DFT results

Q: What does the study of adsorption in HSE06+D4 (starting from r²SCAN's structures) give for the (0001) surface of Sc4In2O9 in P-3c1 (slab: large)?
A: The ΔE_ads of F (HSE06-D4) is 0.945 eV.